First-principles data

Q: What does DFT (r2SCAN) give for Ga2Si2O7 in P2_1/c, No. 14?
A: The lattice thermal conductivity along the a axis at 300 K from the Boltzmann transport equation with r2SCAN is 10.71 W/m·K, the κL along b at 300 K (r2SCAN, phonon BTE) is 10.51 W/m·K, the lattice thermal conductivity along the c axis at 300 K (BTE, r2SCAN) is 9.06 W/m·K, the phonon mean free path at 50% cumulative lattice thermal conductivity at 300 K (BTE, r2SCAN) is 76.5 nm, the r2SCAN-BTE orientationally averaged lattice thermal conductivity at 300 K in the isotopically pure limit is 10.31 W/m·K and the proportion of heat-carrying phonon scattering due to four-phonon interactions in an r2SCAN BTE calculation at 300 K is 6.0 %.

Q: What does DFT (r2SCAN) give for Y3GaO6 in Cmc2_1, No. 36?
A: The lattice thermal conductivity along the a axis at 300 K from the Boltzmann transport equation with r2SCAN is 5.59 W/m·K, the κL along b at 300 K (r2SCAN, phonon BTE) is 4.37 W/m·K, the lattice thermal conductivity along the c axis at 300 K (BTE, r2SCAN) is 7.23 W/m·K, the phonon mean free path at 50% cumulative lattice thermal conductivity at 300 K (BTE, r2SCAN) is 50.9 nm, the r2SCAN-BTE orientationally averaged lattice thermal conductivity at 300 K in the isotopically pure limit is 5.74 W/m·K and the proportion of heat-carrying phonon scattering due to four-phonon interactions in an r2SCAN BTE calculation at 300 K is 4.5 %.

Task: estimate the r2SCAN+rVV10 result for SrW4O12 in Im-3m, No. 229 (remark: without scattering by electrons; metallic, and in good metals electrons carry most of the heat; the lattice part leaves out scattering by electrons, so may be too high).
Answer: lattice thermal conductivity along the a axis at 300 K from the Boltzmann transport equation with r2SCAN 19.25 W/m·K, κL along b at 300 K (r2SCAN, phonon BTE) 19.25 W/m·K, lattice thermal conductivity along the c axis at 300 K (BTE, r2SCAN) 19.25 W/m·K, r2SCAN-BTE orientationally averaged lattice thermal conductivity at 300 K in the isotopically pure limit 19.34 W/m·K and max. principal κL (300 K, BTE, r2SCAN) 19.25 W/m·K

Task: estimate the DFT (r2SCAN) result for wurtzite-stannite Cu2HgSiS4.
Answer: lattice thermal conductivity along the a axis at 300 K from the Boltzmann transport equation with r2SCAN 1.72 W/m·K, κL along b at 300 K (r2SCAN, phonon BTE) 1.18 W/m·K, lattice thermal conductivity along the c axis at 300 K (BTE, r2SCAN) 1.51 W/m·K, phonon mean free path at 50% cumulative lattice thermal conductivity at 300 K (BTE, r2SCAN) 111.2 nm, r2SCAN-BTE orientationally averaged lattice thermal conductivity at 300 K in the isotopically pure limit 1.48 W/m·K and proportion of heat-carrying phonon scattering due to four-phonon interactions in an r2SCAN BTE calculation at 300 K 24.7 %

Q: What does r2SCAN+rVV10 give for Cd5Se4S in Imm2?
A: The lattice thermal conductivity along the a axis at 300 K from the Boltzmann transport equation with r2SCAN is 4.97 W/m·K, the κL along b at 300 K (r2SCAN, phonon BTE) is 4.12 W/m·K, the lattice thermal conductivity along the c axis at 300 K (BTE, r2SCAN) is 5.29 W/m·K, the phonon mean free path at 50% cumulative lattice thermal conductivity at 300 K (BTE, r2SCAN) is 125.9 nm, the r2SCAN-BTE orientationally averaged lattice thermal conductivity at 300 K in the isotopically pure limit is 4.86 W/m·K and the proportion of heat-carrying phonon scattering due to four-phonon interactions in an r2SCAN BTE calculation at 300 K is 41.5 %.

Q: What does DFT (r2SCAN) give for Sc4In2O9 in P-3c1, No. 165?
A: The lattice thermal conductivity along the a axis at 300 K from the Boltzmann transport equation with r2SCAN is 9.47 W/m·K, the κL along b at 300 K (r2SCAN, phonon BTE) is 9.47 W/m·K, the lattice thermal conductivity along the c axis at 300 K (BTE, r2SCAN) is 10.00 W/m·K, the phonon mean free path at 50% cumulative lattice thermal conductivity at 300 K (BTE, r2SCAN) is 93.7 nm, the r2SCAN-BTE orientationally averaged lattice thermal conductivity at 300 K in the isotopically pure limit is 9.70 W/m·K and the proportion of heat-carrying phonon scattering due to four-phonon interactions in an r2SCAN BTE calculation at 300 K is 3.5 %.

Task: estimate the r2SCAN+rVV10 result for AgZnGaS3 in Cm.
Answer: lattice thermal conductivity along the a axis at 300 K from the Boltzmann transport equation with r2SCAN 2.84 W/m·K, κL along b at 300 K (r2SCAN, phonon BTE) 3.63 W/m·K, lattice thermal conductivity along the c axis at 300 K (BTE, r2SCAN) 2.70 W/m·K, phonon mean free path at 50% cumulative lattice thermal conductivity at 300 K (BTE, r2SCAN) 58.1 nm, r2SCAN-BTE orientationally averaged lattice thermal conductivity at 300 K in the isotopically pure limit 3.09 W/m·K and proportion of heat-carrying phonon scattering due to four-phonon interactions in an r2SCAN BTE calculation at 300 K 27.1 %

Q: What does r2SCAN+rVV10 give for pyrite-type MgSe2 in Pa-3, No. 205?
A: The lattice thermal conductivity along the a axis at 300 K from the Boltzmann transport equation with r2SCAN is 7.39 W/m·K, the κL along b at 300 K (r2SCAN, phonon BTE) is 7.39 W/m·K, the lattice thermal conductivity along the c axis at 300 K (BTE, r2SCAN) is 7.39 W/m·K, the phonon mean free path at 50% cumulative lattice thermal conductivity at 300 K (BTE, r2SCAN) is 42.0 nm, the r2SCAN-BTE orientationally averaged lattice thermal conductivity at 300 K in the isotopically pure limit is 7.99 W/m·K and the four-phonon contribution to the total scattering rate of heat-carrying phonons at 300 K (dispersion-corrected r2SCAN) is 10 %.

Q: What does DFT (r2SCAN) give for SrScIO6 in P-31c, No. 163?
A: The lattice thermal conductivity along the a axis at 300 K from the Boltzmann transport equation with r2SCAN is 6.25 W/m·K, the κL along b at 300 K (r2SCAN, phonon BTE) is 6.25 W/m·K, the lattice thermal conductivity along the c axis at 300 K (BTE, r2SCAN) is 3.79 W/m·K, the phonon mean free path at 50% cumulative lattice thermal conductivity at 300 K (BTE, r2SCAN) is 24.7 nm, the r2SCAN-BTE orientationally averaged lattice thermal conductivity at 300 K in the isotopically pure limit is 5.44 W/m·K and the proportion of heat-carrying phonon scattering due to four-phonon interactions in an r2SCAN BTE calculation at 300 K is 4.7 %.

Task: estimate the DFT (r2SCAN) result for LuInO3 in P6_3cm, No. 185.
Answer: lattice thermal conductivity along the a axis at 300 K from the Boltzmann transport equation with r2SCAN 8.84 W/m·K, κL along b at 300 K (r2SCAN, phonon BTE) 8.84 W/m·K, lattice thermal conductivity along the c axis at 300 K (BTE, r2SCAN) 10.70 W/m·K, phonon mean free path at 50% cumulative lattice thermal conductivity at 300 K (BTE, r2SCAN) 115.3 nm, r2SCAN-BTE orientationally averaged lattice thermal conductivity at 300 K in the isotopically pure limit 9.48 W/m·K and proportion of heat-carrying phonon scattering due to four-phonon interactions in an r2SCAN BTE calculation at 300 K 3.9 %

Q: What does r2SCAN+D4 give for GaAl2Te3 in C2/m?
A: The lattice thermal conductivity along the a axis at 300 K from the Boltzmann transport equation with r2SCAN is 1.85 W/m·K, the κL along b at 300 K (r2SCAN, phonon BTE) is 12.72 W/m·K, the lattice thermal conductivity along the c axis at 300 K (BTE, r2SCAN) is 2.65 W/m·K, the proportion of heat-carrying phonon scattering due to four-phonon interactions in an r2SCAN BTE calculation at 300 K is 9.0 %, the phonon mean free path at 50% cumulative lattice thermal conductivity at 300 K (BTE, r2SCAN) is 64.3 nm and the r2SCAN-BTE orientationally averaged lattice thermal conductivity at 300 K in the isotopically pure limit is 6.30 W/m·K.

Task: estimate the DFT (r2SCAN) result for CuAu-ordered silver indium selenide in P-4m2, No. 115.
Answer: lattice thermal conductivity along the a axis at 300 K from the Boltzmann transport equation with r2SCAN 1.32 W/m·K, κL along b at 300 K (r2SCAN, phonon BTE) 1.32 W/m·K, lattice thermal conductivity along the c axis at 300 K (BTE, r2SCAN) 0.88 W/m·K, phonon mean free path at 50% cumulative lattice thermal conductivity at 300 K (BTE, r2SCAN) 8.0 nm, r2SCAN-BTE orientationally averaged lattice thermal conductivity at 300 K in the isotopically pure limit 1.18 W/m·K and proportion of heat-carrying phonon scattering due to four-phonon interactions in an r2SCAN BTE calculation at 300 K 41.2 %
Experiment gives AgInSe2 (I-42d) a thermal conductivity of 3 W/(m K) (298 K). Experiment gives AgInSe2 (chalcopyrite, I-42d) a thermal conductivity of 3 W/(m K) (300 K).

Task: estimate the DFT (r2SCAN) result for MgCdSi2P4 in I-4, No. 82.
Answer: lattice thermal conductivity along the a axis at 300 K from the Boltzmann transport equation with r2SCAN 13.95 W/m·K, κL along b at 300 K (r2SCAN, phonon BTE) 13.95 W/m·K, lattice thermal conductivity along the c axis at 300 K (BTE, r2SCAN) 12.63 W/m·K, phonon mean free path at 50% cumulative lattice thermal conductivity at 300 K (BTE, r2SCAN) 284.4 nm, r2SCAN-BTE orientationally averaged lattice thermal conductivity at 300 K in the isotopically pure limit 13.87 W/m·K and proportion of heat-carrying phonon scattering due to four-phonon interactions in an r2SCAN BTE calculation at 300 K 7.4 %

Q: What does DFT (r2SCAN) give for La2CF in R-3m, No. 166 (remark: without scattering by electrons; metallic, and in good metals electrons carry most of the heat; the lattice part leaves out scattering by electrons, so may be too high)?
A: The lattice thermal conductivity along the a axis at 300 K from the Boltzmann transport equation with r2SCAN is 6.67 W/m·K, the κL along b at 300 K (r2SCAN, phonon BTE) is 6.67 W/m·K, the lattice thermal conductivity along the c axis at 300 K (BTE, r2SCAN) is 1.69 W/m·K, the r2SCAN-BTE orientationally averaged lattice thermal conductivity at 300 K in the isotopically pure limit is 5.02 W/m·K and the max. principal κL (300 K, BTE, r2SCAN) is 6.67 W/m·K.

Task: estimate the DFT (r2SCAN) result for chalcopyrite BeSnP2.
Answer: lattice thermal conductivity along the a axis at 300 K from the Boltzmann transport equation with r2SCAN 36.88 W/m·K, κL along b at 300 K (r2SCAN, phonon BTE) 36.88 W/m·K, lattice thermal conductivity along the c axis at 300 K (BTE, r2SCAN) 32.99 W/m·K, phonon mean free path at 50% cumulative lattice thermal conductivity at 300 K (BTE, r2SCAN) 437.8 nm, r2SCAN-BTE orientationally averaged lattice thermal conductivity at 300 K in the isotopically pure limit 42.08 W/m·K and 4ph share of heat-carrying phonon scattering at T = 300 K in r2SCAN 6.8 %

Task: estimate the DFT (r2SCAN) result for LuPtF7 in P2_1/c, No. 14.
Answer: lattice thermal conductivity along the a axis at 300 K from the Boltzmann transport equation with r2SCAN 2.33 W/m·K, κL along b at 300 K (r2SCAN, phonon BTE) 2.34 W/m·K, lattice thermal conductivity along the c axis at 300 K (BTE, r2SCAN) 2.47 W/m·K, phonon mean free path at 50% cumulative lattice thermal conductivity at 300 K (BTE, r2SCAN) 21.5 nm, r2SCAN-BTE orientationally averaged lattice thermal conductivity at 300 K in the isotopically pure limit 2.34 W/m·K and proportion of heat-carrying phonon scattering due to four-phonon interactions in an r2SCAN BTE calculation at 300 K 11.0 %